{"formula": "Ge3 Si1", "sg": "P3m1", "xc": "r2SCAN", "energy of mixing from Si and Ge in the P63/mmc structure [meV/atom]": 9.247}
{"formula": "Ge7 Si1", "sg": "Cm", "xc": "r2SCAN", "energy of mixing from Si and Ge in the P63/mmc structure [meV/atom]": 5.693}